cubic perovskite BaOsO3, P = 8 GPa
functional: BEEF-vdW
lowest Γ-point phonon frequency excluding acoustic modes (imaginary reported as negative): 128.4 1/cm

CsBi2F7 (Cmmm)
functional: PBEsol
lowest Γ-point phonon frequency excluding acoustic modes (imaginary reported as negative): -31.28 1/cm
mean electronic dielectric constant ε∞: 2.926
static refractive index n(0) averaged over directions: 1.711

ordered Ba0.5Ca0.5 (Cmmm), at the lattice parameters of BaSr
functional: WC
lowest Γ-point phonon frequency excluding acoustic modes (imaginary reported as negative): 67.39 1/cm

BaZrP2O8 (P-3m1)
functional: LDA
lowest Γ-point phonon frequency excluding acoustic modes (imaginary reported as negative): -51.35 1/cm